Computed values

| crystal | case | method | remark | result |
|---|---|---|---|---|
| elementary step B2* → 2 B* on CoAl(110) with mixed Al/Co termination | - | optB88-vdW//rev-vdW-DF2 | not checked against measurements; the surface itself rearranges | energy change of the surface reaction, each species adsorbed on its own -0.90 eV |
| gaseous InH2(OH) | name: dihydrido(hydroxo)indium | binary-encounter-Bethe (BEB) theory on Hartree-Fock orbitals with an ωB97M-V threshold | not checked against measurements | maximum total EI cross section 6.53 Å²; position of the maximum in the electron ionisation cross-section 84 eV |
| a-HfO₂ slab with 6.7 surface OH per nm² | methoxo(methyl)bis(methylcyclopentadienyl)hafnium adsorbed on a full inhibitor layer of aniline (bound by aniline + OH* → C6H6N* + H2O; 4.2 per nm²), supercell area 1.19 nm², p_gas = 10 Pa | transition-state theory on rev-vdW-DF2//r2SCAN+rVV10 | not checked against measurements; one patch of a glass that a learned potential made; with estimated vibrations | log10 of the equilibrium site occupancy (fraction of sites) by the intact molecule at 250 °C, neglecting reactions -9.1 |
| C₂H₅(ads) on TiSi₂(021) (C49 structure, Si termination, a < c < b) | - | RPBE//rev-vdW-DF2 | the same calculation in rev-vdW-DF2 missed its lab check | formation energy with CH₄(g) and H₂(g) as reference states 1.13 eV |